Computed values

C26H22O2N6S16 in No. 2 by G₀W₀@r2SCAN, before the exciton -> calculated band gap by G0W0, before the exciton 2.14 eV